According to SCAN+rVV10, Mg6AuBi2 in P-62m, no. 189 (remark: doubtful: it includes the strain energy of another functional's geometry) has an enthalpy of formation of -0.43 eV per atom.

According to HSE, HfTaAu in P4/nmm, no. 129 (remark: doubtful: it includes the strain energy of another functional's geometry) has an enthalpy of formation of -0.34 eV per atom.

At the HSE level, K3Rb2AuO2Te in P-4m2, no. 115 shows an enthalpy of formation of -1.05 eV per atom.

According to LDA, BaSrPdAl in R3m (remark: doubtful: it includes the strain energy of another functional's geometry) has an enthalpy of formation of -0.43 eV per atom.

According to HSE, Cs6AlSb3 in P2_1/m, no. 11 has an enthalpy of formation of -0.50 eV per atom.

At the r²SCAN level, CdWSe4 in Pnc2, no. 30 shows an enthalpy of formation of -0.25 eV per atom.

According to r²SCAN, Ba3Al4 in Immm (remark: doubtful: it includes the strain energy of another functional's geometry) has an enthalpy of formation of -0.20 eV per atom.

At the r²SCAN level, ScPdGa in P-6m2, no. 187 shows an enthalpy of formation of -0.86 eV per atom.

At the PET-OMat-S (machine-learned potential) level, CoPd2Ge8 in P-1, no. 2 shows an enthalpy of formation of -0.08 eV per atom.

According to vdW-DF3-opt1, La4PSe3 in I4/mmm has an enthalpy of formation of -1.97 eV per atom.

According to SOGGA, LaFe2PN in Cmcm, no. 63 (remark: doubtful: it includes the strain energy of another functional's geometry) has an enthalpy of formation of -0.98 eV per atom.

According to PBEsol+D3(BJ), Cd2Si2P3As in C2 (remark: doubtful: it includes the strain energy of another functional's geometry) has an enthalpy of formation of -0.11 eV per atom.

At the HSE level, RuTlF6 in R-3m, no. 166 shows an enthalpy of formation of -1.98 eV per atom.

According to rVV10, a sheet of SnAsTe3 in R3m (1 layer) has an enthalpy of formation of 0.01 eV per atom.

According to HSE, Sr2Pt2Al3 in C2/m, no. 12 has an enthalpy of formation of -0.91 eV per atom.

According to LDA, CsCo2P2 in I4/mmm (remark: doubtful: it includes the strain energy of another functional's geometry) has an enthalpy of formation of -0.63 eV per atom.

According to MACE-MPA-0 (machine-learned potential), Ag2CuAl2 in R-3m, no. 166 has an enthalpy of formation of -0.07 eV per atom.

According to PET-OMat-S (machine-learned potential), Cd3HgSe4 in Amm2 has an enthalpy of formation of -0.51 eV per atom.

According to GGA-PBEsol, Cd2Hg4Zn6Te9Se3 in Fmm2, no. 42 has an enthalpy of formation of -0.34 eV per atom.

According to GGA-PBEsol, Fe3Sn in P63/mmc has an enthalpy of formation of 0.01 eV per atom.

According to PET-MAD-S 1.6 (machine-learned potential), ordered CaAl0.5Ga3.5 in C222, no. 21 has an enthalpy of formation of -0.42 eV per atom.

According to GGA-PBEsol, Ru3Co3Ni2Al4 in P2/m, no. 10 has an enthalpy of formation of -0.32 eV per atom.

According to MACE-MPA-0 (machine-learned potential), ordered Mg0.5Zn0.25Hg0.25Se0.5Te0.5 in Amm2, no. 38 has an enthalpy of formation of -0.70 eV per atom.

At the r²SCAN level, BaPt2P3 in P2_1/c, no. 14 (remark: doubtful: it includes the strain energy of another functional's geometry) shows an enthalpy of formation of -1.04 eV per atom.

According to PET-MAD-S 1.6 (machine-learned potential), ordered Rb0.5Li0.5HCl2 in I222, no. 23 has an enthalpy of formation of -1.36 eV per atom.

According to SevenNet-0 (machine-learned potential), CoNi3Cu3 in R3m has an enthalpy of formation of 0.05 eV per atom.

According to MACE-MPA-0 (machine-learned potential), Sn6AsTe3S2 in C2/m has an enthalpy of formation of -0.28 eV per atom.

At the BEEF-vdW level, CrMnRuAs in F-43m, no. 216 (remark: doubtful: it includes the strain energy of another functional's geometry) shows an enthalpy of formation of 0.17 eV per atom.

At the rMS-RPBEl level, HfCuSiAs in P4/nmm (remark: doubtful: it includes the strain energy of another functional's geometry) shows an enthalpy of formation of -0.55 eV per atom.

At the LDA level, ScSe in P6_3/mmc, no. 194 shows an enthalpy of formation of -1.78 eV per atom.

According to LDA, CoCu8 in I4/mmm (remark: doubtful: it includes the strain energy of another functional's geometry) has an enthalpy of formation of 0.11 eV per atom.

At the PET-OMat-S+D3(BJ) (machine-learned potential) level, AsPSe3 in C2/m shows an enthalpy of formation of -0.03 eV per atom.